Task: estimate the DFT (r2SCAN) result for BaLaO2 (C2/m).
Answer: heat of formation -2.8 eV per atom

Q: What does r2SCAN+rVV10 give for HgAs4 (P21/c)?
A: The heat of formation is 0.1 eV per atom.

Q: What does r2SCAN+rVV10 give for Sn2Pb3GeTe6 (P3m1) (no spin)?
A: The heat of formation is -0.3 eV per atom.

Task: estimate the DFT (r2SCAN) result for GaLaBa2S5 (Pbcm).
Answer: heat of formation -2.1 eV per atom

Task: estimate the DFT (r2SCAN) result for CuCo2Ge3 (P6_3cm).
Answer: heat of formation 0.0 eV per atom

Q: What does r2SCAN+U give for Y2NiSiO6 (P21/c)?
A: The heat of formation is -3.2 eV per atom.

Task: estimate the DFT-PBEsol result for Tc4WTaZr4C5 (Pma2).
Answer: heat of formation -0.5 eV per atom

Task: estimate the DFT (r2SCAN) result for Fe4Ge3 (P-3m1).
Answer: heat of formation 0.0 eV per atom

Task: estimate the r2SCAN+rVV10 result for Rh2Mg3Sb4 (P3m1).
Answer: heat of formation -0.5 eV per atom

Task: estimate the DFT (r2SCAN) result for Ga2Mg6O9 (R-3m) (no spin).
Answer: heat of formation -2.7 eV per atom

Task: estimate the DFT (r2SCAN) result for Be13Si2P6 (I-43m).
Answer: heat of formation -0.2 eV per atom

Task: estimate the DFT (r2SCAN) result for NaTiC2N4 (R-3m).
Answer: heat of formation -0.6 eV per atom

Task: estimate the DFT (r2SCAN) result for Sr2RuO6I (P4/nmm).
Answer: heat of formation -1.6 eV per atom

Task: estimate the DFT (r2SCAN) result for BaSc2Sn3 (P-3m1).
Answer: heat of formation -0.6 eV per atom

Task: estimate the r2SCAN+rVV10 result for AuLaS (P6_3/mmc).
Answer: heat of formation -1.6 eV per atom

Task: estimate the r2SCAN+rVV10 result for ordered CuTe0.2S0.8 (I-4).
Answer: heat of formation -0.2 eV per atom